Simulation summary

We ran DFT (PBEsol) on a (111) film of Mg3Cd (about 13 Å thick, with Li for the outermost Cd) and found that its ⟨d_NN⟩ is 3.102 Å, its vertical distance between the top and bottom atoms is 10.43 Å and its nearest-neighbor distance between a substituted site and the rest of the film is 3.115 Å.
We ran r2SCAN+D3(BJ)-ATM on the (010) surface plane of Si4CGe3 (No. 8) (5.5 Å slab) and found that its work function Φ is 5.1 eV.
We ran EAM (force field) on the (100) surface plane of WTa2 (No. 69) (8.1 Å slab) and found that its surface energy per unit area is 2.5 J/m^2.
We ran PW91 on the (001) surface plane of AlLiO2 (No. 92) (7.8 Å slab) and found that its conduction band minimum below the vacuum level is 2.5 eV.
We ran DFT (PBE) on SnSi2O6 (C2/c) and found that its lattice parameter a is 9.851 Å, its lattice constant b is 9.020 Å, its c is 5.431 Å, its crystal density is 3.956 g cm⁻³, its ⟨d_NN⟩ is 1.683 Å and its conventional unit cell angle β is 109.5 deg.
We ran DFT (PBE) on WTaSSe3 (No. 156) (remark: doubtful) and found that its DOS within ~0.4 eV of E_F is 0.349 states/eV per atom.
When AlGaY2N4 (No. 8) is calculated with PET-OMAD-S (machine-learned potential), the maximum zone-centre phonon frequency ω_max of the modelled cell is 684.9 cm-1.
When the (100) surface plane of In3PAsSb (No. 44) (10.9 Å slab) is calculated with DFT (PBEsol), the surface energy per unit area is 0.5 J/m^2.
We ran r2SCAN+D3(BJ) on P substituting for O (site 4 of 4) in MgTa2O6 (Pmn21) (1 in 24) and found that its net μ_spin per cell is 1 Bohr magnetons and its largest atomic spin magnetic moment is 0.365 Bohr magnetons.
We ran DFT (PBE) on Al4GaAs4P (No. 82) and found that its directional harmonic mean hole mass ⟨1/m_h*⟩⁻¹ is 0.238 m_e.
We ran DFT-LDA on the (11-20) surface plane of GaBP2 (No. 160) (7.0 Å slab) and found that its conduction band minimum below the vacuum level is 4.9 eV.
We ran PET-OMat-S (machine-learned potential) on a neutral Ti-on-Hf antisite in HfTiN (Pmn21) (24-atom cell, from the pure elements) and found that its defect formation enthalpy ΔH_f is 0.0 eV.
When a nitrogen atom occupying an oxygen lattice site (N_O) (site 2 of 3) in Zr2LaNaO6 (No. 44) (substituted fraction x = 1/18) is calculated with DFT (PBEsol), the substitution energy E_sub is 5.4 eV.
We ran DFT (PBE) on the (110) surface plane of MnP-type NiSi (8.4 Å slab) and found that its surface energy per unit area is 1.8 J/m^2.
When GeSiO4 (No. 31) is calculated with r2SCAN meta-GGA, the electron effective mass m* is 0.40 m_e.
We ran r2SCAN+rVV10 on an ultrathin sheet of 2H-WTe2 (No. 194) (2 ML) and found that its ionisation energy is 4.9 eV.
When the (110) surface plane of cubic CrN (4.3 Å slab) is calculated with DFT (PBEsol) (remark: not the ground state), the surface energy per unit area is 2.3 J/m^2.
When Ge5C3 (No. 215) is calculated with PW91, the Hill shear modulus is 91.41 GPa, the VRH Young's modulus is 212.8 GPa, the maximum zone-centre phonon frequency ω_max of the modelled cell is 587.1 cm-1, the Poisson's ratio from the Hill-averaged bulk and shear moduli is 0.164, the theoretical Vickers hardness (H_v, empirical model) is 13.80 GPa and the longitudinal sound velocity v_l (polycrystalline) is 6.440 km/s.
We ran r2SCAN meta-GGA on the (0001) surface plane of Sc2O3 (No. 164) (5.6 Å slab) and found that its ionisation energy is 7.4 eV.
We ran vdW-DF2 on a copper atom occupying an iron lattice site (Cu_Fe) in CdI2-type FeI2 (substituted fraction x = 1/8) (remark: doubtful: it includes the strain energy of another functional's geometry) and found that its substitution energy E_sub is 0.0 eV.
When an antimony atom occupying a tellurium lattice site (Sb_Te) in cubic ZnTe (substituted fraction x = 1/16) is calculated with DFT (PBE), the lattice parameter a is 6.175 Å, the avg. dopant–NN distance (4 neighbors) is 2.605 Å and the per-atom volume change ΔV/V_0 is -0.222 %.
When the (0001) surface plane of 4H-Ge (H-passivated thin film, t = 13.2 Å) is calculated with DFT-LDA (remark: doubtful: it includes the strain energy of another functional's geometry), the γ (relative to bulk and molecular H2) is 0.228 J/m^2.
We ran HSE06 hybrid DFT on neutral antisite tellurium on the molybdenum sublattice (Te_Mo) (site 4 of 4) in Mo4Se7Te (No. 156) (supercell of 48 atoms) (remark: doubtful) and found that its net μ_spin per cell is 0.500 Bohr magnetons and its largest atomic spin magnetic moment is 0.227 Bohr magnetons.
We ran PBEsol+D3(BJ) on the (110) surface plane of β-SrSi2 (7.8 Å slab) and found that its DOS within ~0.2 eV of E_F is 0.490 states/eV per atom.